First-principles data

MgTaZn (space group P4/nmm) by GGA-PBEsol -> lowest optical phonon at the zone centre (negative if imaginary) 48.54 cm⁻¹
TaBiCaBaO6 (space group Cm), with the lattice vectors of BaSrBiTaO6 by HSE (remark: without LO-TO splitting) -> top optical phonon 765 cm⁻¹
PtCs2F4Cl2 (space group I4/mmm), -2% [001] uniaxial strain by WC -> calculated band gap 1.69 eV
Ti2PtPd (space group P4/mmm) by EAM (force field) -> lowest optical phonon at the zone centre (negative if imaginary) 102.4 cm⁻¹
TaW5 (space group Cmmm) by HSE -> density of states within about 0.2 eV of the Fermi level 0.244 states/eV per atom, shear modulus (Hill average) 143.6 GPa, Young's modulus (Hill average) 373.0 GPa, Poisson's ratio (Hill average) 0.299, longitudinal speed of sound in a polycrystal 5.146 km/s, transverse speed of sound in a polycrystal 2.756 km/s
cesium gold chloride (Cs3AuCl2) (space group I4/mmm) by WC -> mean electron mass 0.47 electron masses
titanium selenide (TiSe3) (space group P2_1/m) by GFN1-xTB (tight binding) (remark: doubtful) -> volume 18.6 Å³ per atom
magnesium niobium oxide (Mg3Nb2O8) (space group C2/m) by r²SCAN (remark: without LO-TO splitting) -> top optical phonon 853 cm⁻¹
lead oxide (Pb3O4) (space group Pbam), +4.5% [010] uniaxial strain by PET-OMat-S (machine-learned potential) -> energy relative to the unstrained cell 6.439 meV/atom, uniaxial stress, positive in tension 2.389 GPa
YHBrI (space group P6_3mc), pressure: 2 GPa by r2SCAN+rVV10 -> volume 22.8 Å³ per atom
TaNb4C2N3 (space group P-6m2) by HSE -> volume 10.9 Å³ per atom
CGe7 (space group Pmm2) by PET-OMat-S (machine-learned potential) -> bulk modulus 69 GPa